Computed values

## amorphous multicomponent oxide with In, Ga and Zn cations in a mole ratio of 1:2:1, O atom (bonded to 1 In, 1 Ga and 2 Zn; to 1 In, 1 Ga and 1 Zn without the defect; 2.92 Å from the defect) at an O vacancy holding two H (charge +2; as one H on metal and a hydroxyl; the missing O was bonded to 2 Ga and 1 Zn; nearest metals Ga at 1.6 Å, Zn at 2.7 Å, Ga at 2.8 Å, Ga at 2.8 Å and Ga at 3.1 Å)
LAK on r²SCAN geometries results
remark: such values missed their lab check; a learned potential made the glass
quadrupole coupling C_Q of ¹⁷O: -2.58 MHz

## bixbyite indium oxide, Se_O center, net spin 1 μB at charge +1 and 0 μB at charge 0
r2SCAN results
remark: one charge is never the lowest (negative U); this method missed its lab check
transition level above valence band (+1/0): 0.78 eV
transition level below conduction band (+1/0): 0.89 eV

## PdSi (Pnma), interstitial C
RPBE results
remark: not checked against measurements; a lower pair with a displaced host atom isn't counted
formation energy relative to that of C's most stable site (extreme Pd-rich limit, where a native defect costs no energy): 0.14 eV
formation energy relative to that of C's most stable site (chemical potentials midway between their two extremes): 0.81 eV

## GaN (gallium nitride), Mn_Ga–V_Ga complex, charge 0, spin 5/2, about Cs symmetry, nucleus: Ga with 4 N at 1.93 to 1.95 Å, 3.16 Å from the atom with the most spin, mean of 2 alike
r²SCAN on HSE06 geometries results
remark: may be spin-contaminated; the isotropic part lacks core polarization; in a test radical the isotropic part was over 25% off the all-electron value
isotropic ⁶⁹Ga hyperfine coupling a: 32.5 MHz
axial ⁶⁹Ga hyperfine coupling b (A∥ = a + 2b): 1.59 MHz

## cluster of 6 Bi atoms on the bare InP(110) surface, lowest form found, unreacted with the surface
rev-vdW-DF2 results
remark: the same calculation in r2SCAN+rVV10 missed its lab check
binding energy per atom against isolated adatoms (positive if bound): 0.72 eV
binding energy per atom against free atoms (positive if bound): 2.83 eV
energy to split into adsorbed clusters of 4 and 2 atoms: 0.95 eV
energy to split into adsorbed clusters of 3 and 3 atoms: 1.74 eV

## hexagonal TaN (tantalum nitride) (P-6m2), WC-type structure, in tension along [2-1-13], other stresses relaxed
r2SCAN results
true tensile stress (at 1% tensile strain): 5.93 GPa
true tensile stress (at 2.5% tensile strain): 14.0 GPa
true tensile stress (at 5% tensile strain): 25.5 GPa
true tensile stress (at 7.5% tensile strain): 34.3 GPa
true tensile stress (at 10% tensile strain): 41.0 GPa
true tensile stress (at 12.5% tensile strain): 45.4 GPa

## (2×2)-O/Ru(0001), 0.25 ML in hcp hollow sites, band of the C-H stretch of CH3 bonded to Al and Ru (the higher in wavenumber of 2 such; one mode per cell) at the reacting site after the step AlMe3 → AlMe2* + Me*, 1.0 nm² cell
r²SCAN+rVV10 results
remark: the product may have lower forms
mean length of the stretching bonds: 1.099 Å
Cartesian force constant between the bond's two atoms (along the bond): 29.2 eV/Å²

## HfZrO4 (Pc), N on O's site, on the O site with 2 Hf + 2 Zr neighbours at a mean 2.19 Å, net spin 1 μB at charge +6 and 0 μB at charge +5
DD-r²SCAN results
remark: it has rearranged away from the named sites; one charge is never the lowest (negative U); an unsure charge correction; a lower structure may be missing; such values missed their lab check
relaxation energy (charge +6, from the geometry of charge +5): 1.14 eV
Huang Rhys factor (charge +6, from the geometry of charge +5): 37
effective phonon energy (charge +6, along the +6/+5 configuration coordinate): 25 meV
relaxation energy (charge +5, from the geometry of charge +6): 1.37 eV
Huang Rhys factor (charge +5, from the geometry of charge +6): 43
effective phonon energy (charge +5, along the +6/+5 configuration coordinate): 27 meV

## trigonal Pt2Al3 (P-3m1), freestanding 0.85 nm (01-12) film, 12 atomic layers, 300 K, current along [01-1-1]
r2SCAN results
remark: not checked against measurements
ballistic conductance per width: 3.56 G₀/nm
ballistic conductance per cross-sectional area: 0.326 ×10¹⁵ S/m²
ratio to the bulk's ballistic conductance per area: 0.741
ratio to the bulk's conductivity (at the same constant relaxation time): 0.408

## GaAs (gallium arsenide), C_As–Ga_As complex, charge 0, spin 1/2, about Cs symmetry, nucleus: Ga with 3 Ga at 2.38 to 2.52 Å, part of the defect and with the most spin
DD-PBE0 on HSE06 geometries results
remark: probably depends on the cell's size; the isotropic part lacks core polarization
isotropic ⁶⁹Ga hyperfine coupling a: -77.0 MHz
axial ⁶⁹Ga hyperfine coupling b (A∥ = a + 2b): 72.7 MHz

## Ga-Zn-O in the amorphous phase (Ga:Zn at. ratio 5:1), Ga atom (neighbours O at 1.87, 1.88, 1.90, 1.95 and 2.25 Å; nearest metal Ga at 2.89 Å; 2.99 Å from the defect) at an O vacancy with one H 2.9 Å away (charge 0; as H on metal; the missing O was bonded to 3 Ga; the metals nearest to the vacant site are Ga at 1.7 Å, Ga at 1.8 Å, Ga at 2.2 Å, Ga at 3.4 Å and Ga at 3.4 Å)
HSE06 on r²SCAN geometries results
remark: not checked against measurements; a learned potential made the glass; this method's Ga and In couplings were 30 to 70% too small in two measured radicals; the isotropic part lacks core polarization; this form is never the stable one in HSE06
isotropic ⁶⁹Ga hyperfine coupling: 77.4 MHz
principal ⁶⁹Ga hyperfine value (smallest in size): 73.7 MHz
principal ⁶⁹Ga hyperfine value (middle in size): 74.0 MHz
principal ⁶⁹Ga hyperfine value (largest in size): 84.5 MHz

## initially pristine α-Al2O3(1-102) after substitution of 2 Br for each of 4.1 O atoms per nm², 1.22 nm² cell
rev-vdW-DF2//r²SCAN+rVV10 results
remark: a rebuilt layer, which a real surface needn't reach
shift of the vacuum level from the unmodified surface (against the potential deep in the slab): 1.48 eV

## AlCl3 on Al/Ni-terminated NiAl(110) in the presence of preadsorbed CO (8.5 × 10¹⁴ cm⁻²), 0.94 nm² cell
RPBE//rev-vdW-DF2 results
remark: the same calculation in rev-vdW-DF2 missed its lab check on clean surfaces; it binds differently on the clean surface
change in adsorption energy from the clean surface (positive if weaker): 1.95 eV

## α-cristobalite SiO2(101) with a single-silanol density of 4.9 nm⁻², band of the umbrella of CH3 bonded to C (mixed with the wag of CH2 bonded to C and O; 2 modes per cell) at the reacting site after the step O-H* + SiMe3(OEt) → O-SiMe2(OEt)* + CH4, 1.6 nm² cell
PBEsol results
remark: such values missed their lab check in r2SCAN+rVV10; the product may have lower forms
harmonic wavenumber (intensity-weighted mean): 1347 cm-1

## cubic HfN (hafnium nitride) (Fm-3m), C_i center, another low site, C takes a site of N and pushes that atom out, C next to 1 N, host N displaced off the lattice sites, 0.01 Å from the nearest ideal N site
r2SCAN results
vibrational energy ħω of C in the fixed host (lowest of three modes): 66 meV
vibrational energy ħω of C in the fixed host (middle of three modes): 66 meV
vibrational energy ħω of C in the fixed host (highest of three modes): 95 meV

## the reaction SiCH3* + H* → CH4* + Si* on Si-terminated Mo5Si3(110)
harmonic transition-state theory on RPBE//rev-vdW-DF2 results
remark: a lower path, on which other bonds change too, may exist
log10 of the forward rate constant in s⁻¹ (200 °C, per site at unit coverages): -13.9
log10 of the forward rate constant in s⁻¹ (300 °C, per site at unit coverages): -9.1
log10 of the forward rate constant in s⁻¹ (400 °C, per site at unit coverages): -5.8
log10 of the backward rate constant in s⁻¹ (300 °C, per site at unit coverages): -5.9